Computed values

Si2Ge3C (Imm2) was studied in hybrid DFT (HSE06) (remark: doubtful), where its computed band gap equals 0.27 eV. Within r2SCAN+SOC, Ti2Zr2BiSb (Cmcm, No. 63) is found to have a density of states within about 0.4 eV of the Fermi level of 0.937 states/eV per atom.